DFT results

compound  symmetry  system  theory  result
Ca₄Ga₃Si₅  #25  wavelength: 555, thickness: 10  PBEsol  colour coordinate b* -3; C* (CIE L*C*h) 5; flat-surface absorptance averaged over the solar spectrum 48 %; visible light transmittance of a film 10 nm thick 28 %; spectral bandwidth of optical hyperbolicity 0.00 eV; variation of reflectance R with polarisation at 555 nm 18 points
Ni₄P₁₆W  #15  wavelength: 633, thickness: 10  r²SCAN  colour coordinate b* -1; C* (CIE L*C*h) 1; flat-surface absorptance averaged over the solar spectrum 50 %; visible light transmittance of a film 10 nm thick 21 %; spectral bandwidth of optical hyperbolicity 0.00 eV; variation of reflectance R with polarisation at 633 nm 6 points
CCr₃Ge  #63  wavelength: 633, thickness: 10  PBEsol  colour coordinate b* 7; C* (CIE L*C*h) 7; flat-surface absorptance averaged over the solar spectrum 42 %; visible light transmittance of a film 10 nm thick 22 %; spectral bandwidth of optical hyperbolicity 0.00 eV; variation of reflectance R with polarisation at 633 nm 10 points
PbMo6S8  R-3  wavelength: 555, thickness: 200  r²SCAN  colour coordinate b* 1; C* (CIE L*C*h) 1; flat-surface absorptance averaged over the solar spectrum 60 %; visible light transmittance of a film 200 nm thick 0.0 %; spectral bandwidth of optical hyperbolicity 0.00 eV; variation of reflectance R with polarisation at 555 nm 5 points
C₂O₂Pt₃  #162  wavelength: 1064, thickness: 10  PBEsol  colour coordinate b* 2; C* (CIE L*C*h) 4; flat-surface absorptance averaged over the solar spectrum 49 %; visible light transmittance of a film 10 nm thick 48 %; spectral bandwidth of optical hyperbolicity 1.28 eV; variation of reflectance R with polarisation at 1064 nm 48 points
Cu₃GaSr₄  #187  wavelength: 555, thickness: 10  PBEsol  colour coordinate b* 15; C* (CIE L*C*h) 16; flat-surface absorptance averaged over the solar spectrum 34 %; visible light transmittance of a film 10 nm thick 55 %; spectral bandwidth of optical hyperbolicity 0.00 eV; variation of reflectance R with polarisation at 555 nm 35 points
Al₂MgPt₂  #164  wavelength: 633, thickness: 10  PBEsol  colour coordinate b* -10; C* (CIE L*C*h) 14; flat-surface absorptance averaged over the solar spectrum 40 %; visible light transmittance of a film 10 nm thick 40 %; spectral bandwidth of optical hyperbolicity 0.00 eV; variation of reflectance R with polarisation at 633 nm 1 points
B₄Ir₂NdRu₂  #81  wavelength: 633, thickness: 10  r2SCAN+rVV10  colour coordinate b* 1; C* (CIE L*C*h) 1; flat-surface absorptance averaged over the solar spectrum 49 %; visible light transmittance of a film 10 nm thick 21 %; spectral bandwidth of optical hyperbolicity 0.07 eV; variation of reflectance R with polarisation at 633 nm 3 points